Computed values

formula	space group	method	result
VWZn	P3m1, trigonal	r²SCAN	lattice constant a 4.404 Å; lattice constant c 2.568 Å; density 11.56 g/cm³; mean distance to the nearest neighbour 2.568 Å; shortest distance from Zn to its first shell of neighbours 2.568 Å; longest distance from Zn to its first shell of neighbours 3.088 Å
BClBrI	P2₁/m, monoclinic	HSE06+D3	lattice constant a 6.727 Å; lattice constant b 7.354 Å; lattice constant c 6.760 Å; density 2.859 g/cm³; mean distance to the nearest neighbour 1.867 Å; β of the conventional cell 118.5 °